DFT results

Calculations on Y$_{2}$Mn$_{3}$FeGe$_{4}$ (space group C222) with GGA-PBEsol yield a mean distance from Fe to its 4 nearest neighbours of 2.383 Å.
Calculations on Sc$_{4}$FeCoSi$_{2}$Ge$_{2}$ (space group Cm) with r²SCAN yield a mean distance from Fe to its 4 nearest neighbours of 2.316 Å and a mean distance from Co to its 4 nearest neighbours of 2.321 Å.